Crystal, Space group, Case, Theory, Remark, Result
MgO, Fm-3m, "N on O's site next to N on O's site, charge +4, C2v symmetry", PBEsol at r²SCAN's lattice, -, bond length N-N (at the defect) 1.143 Å
alpha-Al2O3, R-3c, "Ca on Al's site next to La on Al's site, charge -1, atom: Ca with 6 O at 2.05 to 2.35 Å, part of the defect", r²SCAN, -, Bader charge of Ca (ground state) 1.49 e
"H-precovered AlN(0001), reaction site excepted", -, "reaction C2H5* → H* + C2H4(g) (β-hydride elimination; the group's β H atom goes to a surface Al atom that is two bonds from its site) at two neighbouring top atoms (Al-C2H5 and Al-H), 0.75 ML H coverage, 1.00 nm² surface cell", r²SCAN+rVV10, -, zero-point correction to the activation barrier -0.10 eV; zero-point correction to the reaction energy (to the separated products) -0.17 eV
amorphous ternary oxide containing indium and zinc in a mole ratio of 5 to 1, -, "O atom (bonded to 3 In; 3.59 Å from the defect) at interstitial H (charge +1; as a hydroxyl; nearest metals Zn at 2.5 Å, Zn at 2.5 Å, In at 2.7 Å, In at 2.7 Å and In at 2.8 Å)", r²SCAN, "not checked against measurements; a learned potential made the glass; without the cell's charged background, about 0.2 eV higher per unit of positive charge; with the core hole its sign may differ", initial-state O 1s binding-energy shift (relative to its element's mean in the defect-free film) -0.62 eV; initial-state O 1s binding-energy shift (relative to the same atom without the defect) -0.09 eV